rhombohedral In3SiO6 (R-3); DFT-r2SCAN; formation enthalpy: -1.9 eV per atom